Computed values

Task: estimate the DFT (PBEsol) result for a neutral O-site vacancy (site 1 of 3) in rubidium tungstate in P-1 (28-atom host supercell).
Answer: mean outward NN displacement Δr around the defect 0.283 Å and maximum host-atom displacement 0.347 Å